Ca₂Fe₃Si₄ (Cmcm)
functional: r²SCAN
density: 4.05 g/cm^3
energy relative to competing phases: 54 meV/atom
cohesive energy: 4.45 eV/atom
DOS at the Fermi level: 0.39 per eV per atom

FeB2 (Pnma)
functional: r²SCAN
density: 6.06 g/cm^3
cohesive energy: 5.82 eV/atom

CuLuO₃ (R3c)
functional: r2SCAN+U
density: 8.79 g/cm^3

Bi₂O₆TiZn (R3)
functional: r2SCAN+D4
density: 8.26 g/cm^3
energy relative to competing phases: 28 meV/atom

anhydrite (CaSO4) (Cmcm)
functional: r²SCAN
density: 2.97 g/cm^3
energy relative to competing phases: -255 meV/atom
cohesive energy: 5.13 eV/atom
measured: density 2.96 g/cm³ (anhydrous), cohesive energy 2887.8 kJ/mol (298 K, enthalpy of atomisation at 298.15 K)

NbNi₂Si (P6₃/mmc)
functional: r²SCAN
density: 7.74 g/cm^3
energy relative to competing phases: 92 meV/atom
cohesive energy: 5.64 eV/atom
DOS at the Fermi level: 0.75 per eV per atom

Nb₂S₂Se (C2)
functional: r2SCAN+rVV10
density: 5.72 g/cm^3
energy relative to competing phases: 4 meV/atom
cohesive energy: 5.73 eV/atom

orthorhombic Fe3B (Pnma)
functional: r²SCAN
density: 7.45 g/cm^3
energy relative to competing phases: 21 meV/atom
cohesive energy: 5.21 eV/atom
DOS at the Fermi level: 0.43 per eV per atom
measured: Fe3B (tetragonal, I-4): density 7.3 g/cm³ (theoretical density)

Ru4C (P-3m1)
functional: r²SCAN
density: 11.46 g/cm^3
energy relative to competing phases: 129 meV/atom
cohesive energy: 6.43 eV/atom
DOS at the Fermi level: 0.64 per eV per atom

cubic AsB
functional: r²SCAN
density: 5.20 g/cm^3
energy relative to competing phases: 19 meV/atom
cohesive energy: 4.63 eV/atom
measured: density 5.22 g/cm³ (zincblende, 300 K)

F₇Na₂Os (Pnna)
functional: r²SCAN
density: 4.98 g/cm^3
energy relative to competing phases: 88 meV/atom
cohesive energy: 4.03 eV/atom

BiO₅Ru (P2₁)
functional: r2SCAN+rVV10
density: 6.65 g/cm^3
energy relative to competing phases: 135 meV/atom
cohesive energy: 4.30 eV/atom